Calculated properties

| Formula | Space group | System | Functional | Remark | Result | observed |
|---|---|---|---|---|---|---|
| PtPBr | P3m1 | sheet, 2 layers | PBE+D3(BJ) | doubtful | ionization potential (IP) 5.2 eV | - |
| hexagonal La2O3 | P-3m1 | neutral O vacancy (6-fold site), 30-atom simulation cell, O-rich chemical potentials | SevenNet-0 (machine-learned potential) | - | energy of formation 6.0 eV | - |
| monoclinic ordered Hf0.5Ti0.5O2 | C2/m | (0 0 1) face, 7.2 Å thin film | GGA-PBEsol | - | computed electronic band gap 3.1 eV | Hf0.5Ti0.5O2 (orthorhombic, Pbcn): optical gap 3.42 eV (film, annealed, indirect allowed transition, XPS Hf:Ti 0.38:0.62, optical absorption) |
| Cu2Sb | P4/nmm | Pd substituting for Cu (12-fold site), 1 in 16 | GGA-PBEsol | doubtful: it includes the strain energy of another functional's geometry | substitution energy -0.8 eV | - |
| orthorhombic BN | Fmm2 | neutral H at an interstitial site, periodic cell with 24 atoms | rev-vdW-DF2 | doubtful: the moment doesn't fit the electron count, so bands are partly filled on this k-mesh | total magnetic moment per cell 0.594 Bohr magnetons; highest spin moment of any atom 0.046 Bohr magnetons | - |
| monoclinic Al3Ga4As7 | Cm | - | HSE03 | - | computed largest gap near EF 1.452 eV; computed electronic gap between occupied and empty levels 1.452 eV | - |
| trigonal ordered ZnS0.5Se0.5 | P3m1 | (11-20) face, 7.9 Å thin film | PBE+D3(BJ) | - | ionization potential (IP) 6.0 eV | - |
| trigonal MoNbN2 | P3m1 | Se replacing N (site 2 of 4), with 6.25% selenium | GGA-PBE | - | unit-cell parameter a 2.939 Å; c 11.65 Å; doped-site bond distance d_avg, averaged over the 6 nearest neighbours 2.419 Å; change in cell volume per atom 4.324 % | - |
| tetragonal MgKP | P4/nmm | neutral Mg vacancy, periodic cell with 24 atoms | GGA-PBEsol | - | average outward breathing displacement of the defect's nearest neighbours 0.088 Å; maximum displacement of a host atom from its unrelaxed position 0.115 Å | - |
| trigonal ordered AlP0.5As0.5 | P3m1 | (11-20) face, 11.8 Å thin film | GGA-PBE | - | ionization potential (IP) 5.5 eV | - |
| cubic TiSnBa2O6 | Fm-3m | Hf replacing Sn, 1 out of 4 | LAK | - | computed largest gap near EF 3.432 eV; computed electronic gap between occupied and empty levels 3.432 eV | - |
| orthorhombic NiFe3B2 | Cmcm | - | GGA-PBEsol | - | unit-cell parameter a 7.000 Å; unit cell dimension b 7.145 Å; c 4.139 Å | - |
| wurtzite CdO | P63mc | (10-10) surface, 15.5 Å film | GGA-PBE | doubtful: it includes the strain energy of another functional's geometry | E_surf 0.9 J/m^2 | CdO (Fm-3m): mean surface energy 0.5 J/m² (rough surface enthalpy from heat of dissolution of powder, heat of solution calorimetry) |
| In3GaSe3S | P3m1 | Sb substituting for Se (site 1 of 3), 1 in 12 | PBE+D3(BJ) | doubtful | substitution energy 2.0 eV | - |
| monoclinic NiWMoTiGe8 | Pm | - | GGA-PBE | - | atomic volume 16 A^3/atom | - |
| tetragonal NiFe2NO | I4mm | - | PET-OMat-S (machine-learned potential) | doubtful: it relaxed to a cell whose proportions differ from the given one's by over 8% | B0 98 GPa | - |
| γ′-Co3Nb | - | - | GGA-PBEsol | - | formation energy -0.2 eV/atom | Co3Nb (phase not stated): formation enthalpy -14.1 kcal/mol (298 K) |
| orthorhombic Al2GaP3 | Imm2 | (0 1 0) face, 17.4 Å thin film | GGA-PBEsol | - | CBM depth below vacuum 4.5 eV | - |
| Ag2CuSn | Pm | - | MACE-MPA-0 (machine-learned potential) | - | atomic volume 18 A^3/atom | - |
| trigonal Mo3WSe2Te6 | P3m1 | - | rev-vdW-DF2 | - | unit-cell parameter a 3.477 Å; c 27.59 Å | - |
| Mo2S3Te | P3m1 | Se substituting for Te, 1 in 4 | PBE0@PBE | - | computed largest gap near EF 1.486 eV; computed electronic gap between occupied and empty levels 1.486 eV | - |
| trigonal Si3Ge2Sn | P3m1 | (11-20) face, d_slab = 6.1 Å, hydrogen termination | SevenNet-0 (machine-learned potential) | - | γ (relative to bulk and molecular H2) 0.066 J/m^2 | - |
| hexagonal WHfN2 | P-6m2 | - | GGA-PBE | - | unit-cell parameter a 2.947 Å; c 5.908 Å | - |
| ordered W0.5Mo0.5S2 | - | vanadium replacing Mo in a sheet, in-plane strain εxx = εyy = +2%, 25% V | vdW-DF2 | doubtful: the k-mesh, or the interpolation on it, may be too coarse | total magnetic moment per cell 0.500 Bohr magnetons; highest spin moment of any atom 0.310 Bohr magnetons | - |